Simulation summary

Crystal & Space group & System & Functional & Remark & Result \\
\hline
reaction RhCp(CO)2* + O* → Rh(cyclo[CCHCHCHCH])(CO)2* + OH* on Rh(111) precovered with 10.2 O per nm² & - & in-plane cell area 1.57 nm² & optB88-vdW//rev-vdW-DF2 & the same calculation in rev-vdW-DF2 missed its lab check on clean surfaces' barriers & activation barrier from the separately adsorbed reactants 1.99 eV \\
O vacancy near the interface of HfO$_{2}$/SiO$_{2}$ on the (001) surface of Si & - & 2.7 Å into the amorphous HfO2 from interface 2, the first interface of SiO2 with HfO2, at a site bonded to 3 Hf, Fermi level at the VBM of Si, against O2 molecules & HSE06 & one site in one model; a lower structure may be missing; not checked against measurements & formation energy (charge +2) 5.15 eV \\
WOF$_{2}$/W(110) adsorption system & - & - & detailed balance with unit sticking on rev-vdW-DF2 & this method missed its lab check on binding energies & log10 of the desorption rate constant in s⁻¹ (200 °C) -30.9; log10 of the desorption rate constant in s⁻¹ (300 °C) -22.4; log10 of the desorption rate constant in s⁻¹ (400 °C) -16.5 \\
amorphous GeS2 & - & one H2 molecule, at one cell's lowest site, centred 3.26 Å from the nearest atom of the undisturbed glass, closest contact H to S 3.18 Å, at rest & r2SCAN+rVV10 & a learned potential made the glass & harmonic wavenumber of the guest with the glass held still (highest mode) 4350 cm-1; harmonic wavenumber of the guest with the glass held still (2nd highest mode) 230 cm-1; harmonic wavenumber of the guest with the glass held still (3rd highest mode) 220 cm-1; harmonic wavenumber of the guest with the glass held still (4th highest mode) 150 cm-1; harmonic wavenumber of the guest with the glass held still (5th highest mode) 130 cm-1 \\
one H2O molecule incorporated in a-In$_{2}$O$_{3}$ (intact or as two OH groups) & - & - & r²SCAN & a learned potential made the glass; not checked against measurements, and a related check on crystals missed & standard deviation over sites beside voids of the energy as two hydroxyls less that as the whole molecule 0.32 eV \\
dissociation of adsorbed Co(CH$_{3}$NC(CH$_{3}$)NCH$_{2}$) into adsorbed Co and adsorbed CH$_{3}$NC(CH$_{3}$)NCH$_{2}$ on Al/Co-terminated CoAl(110) & - & - & harmonic transition-state theory on RPBE//rev-vdW-DF2 & the program warned about an electronic state & log10 of the forward rate constant in s⁻¹ (200 °C) 2.6; log10 of the forward rate constant in s⁻¹ (300 °C) 4.4; log10 of the forward rate constant in s⁻¹ (400 °C) 5.7 \\
Ti(CH$_{3}$)$_{2}$Cl$_{2}$* dissociation to Ti(CH$_{3}$)Cl$_{2}$* + CH$_{3}$* on Al$_{3}$Ti(110)-Al & - & - & harmonic transition-state theory on optB88-vdW//rev-vdW-DF2 & the same calculation in rev-vdW-DF2 missed its lab check on barriers; the saddle has no imaginary mode on a rigid slab & log10 of the forward rate constant in s⁻¹ (200 °C) 8.0; log10 of the forward rate constant in s⁻¹ (300 °C) 9.1; log10 of the forward rate constant in s⁻¹ (400 °C) 9.8; log10 of the backward rate constant in s⁻¹ (300 °C, per site at unit coverages) 9.8 \\
cubic LuRu & Pm$\bar{3}$m, cubic & r²SCAN geometry & PBEsol & - & ballistic conductance per area (across the (001) plane) 1.06 ×10¹⁵ S/m²; ballistic conductance per area (across the (110) plane) 1.16 ×10¹⁵ S/m²; ballistic conductance per area (across the (111) plane) 1.18 ×10¹⁵ S/m² \\
monoclinic GaAl$_{7}$N$_{8}$ & Cm, monoclinic & Fe at the Ga position (Fe$_{Ga}$), alloy with an ordered atomic arrangement & r²SCAN & - & distance from the Fe atom to its nearest neighbour, N (charge -1) 2.02 Å; displacement of the Fe atom from the lattice site (charge -1) 0.00 Å \\
dissociative electron attachment to gas-phase TeI producing Te⁻ and I & - & - & PBE0-D3(BJ)//ωB97X-D3(BJ) & not checked against measurements & thermochemical threshold energy at 0 K 0.01 eV \\
the second intermediate in the aqueous cleavage of the Si-O bond of Si(OSiH3)2(OH)-OSiH3 (a cluster model of SiO2) by NH2OH (by its O) & - & 3 further explicit waters, etchant at 1 mol/L, associative path; at this point: adduct & ωB97M-V/SMD//B3LYP-D4 & - & Si-O Wiberg bond order (bond to the leaving group) 0.41; intrinsic atomic orbital charge on the central Si 1.86 e; intrinsic atomic orbital charge on the leaving O -0.84 e \\
O overlayer of adatoms on Si-terminated NbSi$_{2}$(10$\bar{1}$2) & - & in-plane cell area 1.53 nm² & RPBE//rev-vdW-DF2 & not checked against measurements & mean formation energy per adsorbate (0.7 per nm², against O2(g)) -3.34 eV \\
RbAg5Se3 & P4/nbm & r2SCAN structure & LAK & its Fermi surface is small, so slight doping could change this greatly & ballistic conductance per area (across the (001) plane) 0.00385 ×10¹⁵ S/m²; ballistic conductance per area (across the (100) plane) 0.00526 ×10¹⁵ S/m²; ballistic conductance per area (across the (110) plane) 0.00512 ×10¹⁵ S/m²; ballistic conductance per area (across the (101) plane) 0.00505 ×10¹⁵ S/m²; ballistic conductance per area (across the (111) plane) 0.00501 ×10¹⁵ S/m² \\
methylated amorphous SiO2 (a model of SiOCH), with 2.8 Si-CH3 and 1.4 OH per nm² & - & reaction [C4H10O3P]* + Ru(tmm)(CO)3 → [C4H10O3P]Ru(tmm)(CO)2* + CO (Ru(tmm)(CO)3 = tricarbonyl(trimethylenemethane)ruthenium) at a full inhibitor layer of butylphosphonic acid (bound by BuPO3H2 + OH* → PC4H10O3* + H2O; 0.7 per nm²), 1.45 nm² cell, gas at 10 Pa & transition-state theory on r2SCAN+rVV10 & not checked against measurements; an unconfirmed saddle; one patch of a glass that a learned potential made; the slab may have a lower form; with estimated vibrations & log10 of the net rate per site in s⁻¹, ignoring competing reactions (150 °C) -17.1; log10 of the net rate per site in s⁻¹, ignoring competing reactions (250 °C) -13.9; log10 of the net rate per site in s⁻¹, ignoring competing reactions (350 °C) -11.8 \\
amorphous Al$_{2}$O$_{3}$/bixbyite In$_{2}$O$_{3}$(001) heterostructure containing a near-interface Ti_In center with extra H & - & site in bixbyite In$_{2}$O$_{3}$, depth 3.7 Å, origin at interface 1 & HSE06 & one site in one model; one charge is only metastable; this method missed its lab check & transition level above valence band of bixbyite In2O3 (+2/+1) 2.99 eV \\
F⁻ formation from gaseous CoF$_{2}$ by electron-induced ion-pair dissociation, leaving CoF⁺ & - & - & B2GP-PLYP-D3(BJ)//ωB97X-D3(BJ) & not checked against measurements & thermochemical threshold energy at 0 K 10.63 eV \\
second TS in the aqueous Ge-Sn bond-breaking reaction between HF and the GeH$_{2}$(OH)-SnH$_{3}$ cluster model of GeSn & - & 3 further explicit waters, etchant at 1 mol/L, associative path; at this point: Ge-Sn breaks and H transfer & B3LYP-D4/C-PCM & - & Ge-Sn distance (bond to the leaving group) 3.637 Å; magnitude of the imaginary frequency 515 cm-1 \\
a-Ga-Zn-O (cation ratio Ga:Zn = 1:5) & - & Zn atom (neighbours O at 1.93, 1.94 and 2.00 Å; nearest metal Zn at 2.88 Å; 1.99 Å from the defect) at an O vacancy holding one H (charge 0; as H on metal; the missing O was bonded to 1 Ga and 3 Zn; nearest metals Ga at 1.7 Å, Zn at 2.0 Å, Zn at 2.0 Å, Zn at 2.2 Å and Zn at 3.1 Å) & HSE06 on r2SCAN geometries & not checked against measurements; a learned potential made the glass; the isotropic part lacks core polarization; this form is never the stable one in HSE06 & isotropic ⁶⁷Zn hyperfine coupling 104 MHz; principal ⁶⁷Zn hyperfine value (smallest in size) 94.0 MHz; principal ⁶⁷Zn hyperfine value (middle in size) 97.0 MHz; principal ⁶⁷Zn hyperfine value (largest in size) 120 MHz \\
intermediate species in the vapor-phase ligand exchange of RhCl3 with Al(CH3)3 producing Rh(CH3)Cl2 and Al(CH3)2Cl & - & on the singlet surface but off the reaction path, with the old bonds as well as the new & ωB97X-D3(BJ) & - & Rh-Cl distance (bond that the reaction breaks) 2.27 Å; Rh-Cl Mayer bond order (bond that the reaction breaks) 0.83; Al-C distance (bond that the reaction breaks) 2.05 Å; Al-C Mayer bond order (bond that the reaction breaks) 0.62; Rh-C distance (bond that the reaction forms) 2.25 Å; Rh-C Mayer bond order (bond that the reaction forms) 0.56 \\
the aqueous cleavage of the Si-C bond of Si(OH)3-CH2NH2 (a cluster model of a low-k film, as made or after a plasma) by HF & - & 3 further explicit waters, etchant at 1 mol/L, associative path & LC-ωPBE-D3(BJ)/SMD//B3LYP-D4 & this method missed its lab check & Gibbs energy of the reactant complex relative to the separated reactants (25 °C) -37.0 kJ/mol; Gibbs energy of the first transition state relative to the separated reactants (Si-F forms, 25 °C) -6.5 kJ/mol; Gibbs energy of the intermediate relative to the separated reactants (adduct, 25 °C) -25.2 kJ/mol; Gibbs energy of the second transition state relative to the separated reactants (Si-C breaks and H transfer, 25 °C) 88.7 kJ/mol; Gibbs energy of the product complex relative to the separated reactants (25 °C) -124.8 kJ/mol \\
otherwise H-passivated Si(001)-2×1 surface with rebonded SB steps & - & reaction Ge2H6(g) → GeH3* + GeH3* (dissociative adsorption; GeH3 goes to the Ge atom and GeH3 to the Si atom) at two neighbouring rebonded atoms at a step's foot (bare Si and bare Ge), A = 4.73 nm² per surface cell & transition-state theory on rev-vdW-DF2//r2SCAN+rVV10 & r2SCAN+rVV10 missed its lab check on barriers & log10 of the rate constant of crossing the barrier in s⁻¹ (from the adsorbed state, 800 °C) 9.9; log10 of the rate constant of crossing the barrier in s⁻¹ (from the adsorbed state, 1000 °C) 10.3 \\
Li2La2Ge3 & Cmcm & r2SCAN structure, axes a < c < b & HSE06 & - & mean Fermi velocity 5.07 ×10⁵ m/s \\
hydrogenated amorphous silicon carbide (a-SiC:H, 42 at.% H, Si$_{40}$C$_{44}$H$_{60}$ cell) & - & reaction Si-H + HF → Si-F + H2 of one molecule with one Si-H bond, for the bond with the lowest-energy transition state found & r2SCAN+rVV10 & barely checked against measurements; the glass is a bond-switching model; probably about 0.2 eV too low, to judge by coupled cluster on molecules & activation barrier (from the molecule's lowest state beside the bond) 1.18 eV \\
β-ZrF4(-111) & - & ligand transfer F* + SiCl4 → Cl* + SiFCl3, which hands Cl to a top Zr atom (originally bonded to 6 F), 1.80 nm² cell & RPBE//r2SCAN+rVV10 & not checked against measurements & adsorption energy before reaction (negative if bound) 0.45 eV; reaction energy (from the separated reactants to the separated products) -0.11 eV; reaction energy (from the separated reactants to the adsorbed products, before desorption) 0.23 eV; desorption energy of the gaseous product -0.34 eV \\